HfMnSe3 [Ama2] was studied in r2SCAN+rVV10 (remark: elastically unstable), where its C11 equals 98.2 GPa, its C12 equals 13.6 GPa, its C13 equals 30.7 GPa, its C22 equals 39.0 GPa, its C23 equals 10.5 GPa and its C33 equals 83.4 GPa.
Within r2SCAN+rVV10, Pd3Se4 [R-3m] is found to have a C11 of 135 GPa, a C12 of 66.6 GPa, a C13 of 45.0 GPa, a C33 of 69.6 GPa, a C44 of 23.6 GPa and a C14 of 10.4 GPa.
Within r2SCAN, InZnSr3 [Cmcm] is found to have a C44 of 15.3 GPa, a C55 of 13.5 GPa and a C66 of 16.8 GPa.
Within r2SCAN+rVV10, TiTeSe4 [C2/m] is found to have a C11 of 39.5 GPa, a C12 of 10.2 GPa, a C13 of 28.6 GPa, a C22 of 110 GPa, a C23 of 26.1 GPa and a C33 of 80.8 GPa.